{"compound": "the reaction SiBrI2* → SiI2* + Br* on Si-terminated ZrSi2(021) (axes c < a < b)", "method": "rev-vdW-DF2", "Br-Si distance in the transition state (breaking bond) [Å]": 2.88, "magnitude of the transition state's imaginary frequency (rigid slab) [cm-1]": 56, "net Bader charge on the adsorbate in the transition state [e]": -0.65, "zero-point correction to the forward barrier [eV]": -0.02}